{"formula": "(031)-oriented orthorhombic potassium lutetium double molybdate surface", "sg": "Pbcn", "xc": "r²SCAN", "surface energy [J/m²]": 0.44}
{"formula": "HgZn2", "sg": "Cmcm", "case": "(001) surface", "xc": "r2SCAN+rVV10", "surface energy [J/m²]": 0.41}
{"formula": "Y5Ni2Rh3", "sg": "R-3m", "case": "(10-14) surface", "xc": "r²SCAN", "surface energy [J/m²]": 1.33}
{"formula": "(10-10)-oriented hexagonal RbAg3Au2 surface", "sg": "P6/mmm", "xc": "r²SCAN", "surface energy [J/m²]": 0.66}